According to r²SCAN+U, V2Ga2O7 (C2/c, no. 15) has an effective mass of electrons of 5.10 m₀.

According to r²SCAN+rVV10, Ti3Rb3P7S25 (P6_3, no. 173) has an effective mass of electrons of 5.90 m₀.

According to r²SCAN+rVV10, C11H11N3O2S (P-1) has an effective mass of electrons of 4.60 m₀.

According to r2SCAN, TiNp2K3S6 (C2/m, no. 12) has an effective mass of electrons of 0.61 m₀.

At the r²SCAN+rVV10 level, AlYS3 (Ama2, no. 40) shows an effective mass of electrons of 0.73 m₀.

According to r2SCAN, barium uranate (Pbcm, no. 57) has an effective mass of electrons of 35.00 m₀.

At the r2SCAN level, Ca2BaF6 (C2/m, no. 12) shows an effective mass of electrons of 0.62 m₀.

According to r²SCAN+U, guyanaite (chromium oxyhydroxide) (Pmn2_1, no. 31) has an effective mass of electrons of 1.90 m₀.

At the r²SCAN+rVV10 level, CdAtBr (P2_1/m, no. 11) shows an effective mass of electrons of 0.22 m₀.

At the r²SCAN+U level, Fe10O11F9 (Pm, no. 6) shows an effective mass of electrons of 4.10 m₀.

According to r2SCAN, natisite-type TiLi2GeO5 has an effective mass of electrons of 3.70 m₀.

According to r²SCAN+rVV10, C4H10N12O8 (C2/c, no. 15) has an effective mass of electrons of 8.80 m₀.

At the r²SCAN+rVV10 level, C14H8O3 (P2_12_12, no. 18) shows an effective mass of electrons of 4.00 m₀.

At the r2SCAN level, NbP2O7 (P21) shows an effective mass of electrons of 3.70 m₀.

At the r2SCAN level, CsVO2(NO3)2 (P212121) shows an effective mass of electrons of 2.50 m₀.

At the r²SCAN+U+rVV10 level, TiK5Cl8 (Cmmm, no. 65) shows an effective mass of electrons of 27.00 m₀.